## BiSb7Te12 (C2/m)
r²SCAN+rVV10 results
modulus of elasticity in shear: 20 GPa
Young's modulus: 49 GPa

## CsInB2N2 (P-6m2)
r²SCAN+rVV10 results
density ρ: 3.45 g/cm3
decomposition energy ΔE$_{d}$ (compound minus competing phases): 63 meV atom⁻¹
atomization energy per atom: 5.23 eV per atom
N(E$_{F}$): 0.26 per eV per atom